Simulation summary

| crystal | space group | system | functional | remark | result |
|---|---|---|---|---|---|
| W2CrS4Se2 | P3m1, no. 156 | - | r²SCAN+rVV10 | - | lattice constant a 3.179 Å; lattice constant c 19.47 Å; density 6.875 g/cm³; mean distance to the nearest neighbour 2.410 Å |
| FeCoNi6 | Cmcm, no. 63 | +0.5% isotropic strain within the (010) plane | PBEsol | - | density of states within about 0.4 eV of the Fermi level 1.102 states/eV per atom; spin polarisation near the Fermi level -65.45 %; largest spin moment on one atom 2.826 μB; energy relative to the unstrained cell 0.404 meV/atom; mean in-plane stress, positive in tension 1.295 GPa |
| Zn9Se8 | Fm-3m, no. 225 | - | SevenNet-l3i5 (machine-learned potential) | - | longitudinal speed of sound in a polycrystal 2.675 km/s; transverse speed of sound in a polycrystal 1.364 km/s; elastic Debye temperature 158.1 K |
| Cu5SnSi | P4/mmm, no. 123 | -3% strain along [110], no Poisson relaxation | LDA | - | density of states within about 0.2 eV of the Fermi level 0.278 states/eV per atom |
| Ti3RuRh2 | P4/mmm, no. 123 | - | PET-OMat-S (machine-learned potential) | - | elastic constant C44 60.61 GPa; Poisson's ratio (Hill average) 0.406 |
| Cu3AgCd2Si2S4Te4 | C2, no. 5 | - | PBEsol+D3(BJ) | - | calculated band gap 0.23 eV |
| Sr2FeNbO6 | C2/m, no. 12 | [010] axis strained uniaxially by -1.2% | SevenNet-0 (machine-learned potential) | not the ground state | volume 12.9 Å³/atom |
| MnAu5 | Pmmn, no. 59 | AFM stacking of FM (010) layers | PBEsol | - | magnetic moment 0.00 μB/atom |
| Y2MnZrS6 | R3, no. 146 | biaxially strained by +1.6% in the (10-10) plane, cell otherwise fixed | PBEsol+DMFT | - | largest lasting moment of a d shell in the paramagnet 4.787 μB; largest instantaneous moment of a d shell 4.809 μB |
| CoCu11 | C2/m, no. 12 | - | PET-OMat-S (machine-learned potential) | - | shear modulus (Hill average) 53.59 GPa; Young's modulus (Hill average) 143.4 GPa; Poisson's ratio (Hill average) 0.338; longitudinal speed of sound in a polycrystal 4.939 km/s; transverse speed of sound in a polycrystal 2.445 km/s; elastic Debye temperature 359.9 K |
| FeMnO3 | P2_1/m, no. 11 | 8 GPa | PBEsol | - | density of states within about 0.2 eV of the Fermi level 0.401 states/eV per atom; spin polarisation near the Fermi level -77.57 %; largest spin moment on one atom 3.614 μB |
| BaAg2IrF8 | P2/m | +3% biaxial strain in the (100) plane | r2SCAN | - | magnetic moment 0.08 μB/atom |
| MnNiSe2O8 | P-3m1, no. 164 | - | HSE06 | not the ground state | formation energy -0.95 eV/atom |
| C8H12O4 | P-1, no. 2 | 4 GPa | r²SCAN+D3(BJ) | without LO-TO splitting | highest zone-center phonon 3614 cm-1 |
| BeCd2SSe2 | Imm2, no. 44 | - | sX-LDA | - | calculated smallest direct gap 1.778 eV |
| InPbSb | P6_3mc, no. 186 | - | HSE06 | doubtful: it includes the strain energy of another functional's geometry | formation energy -0.01 eV/atom |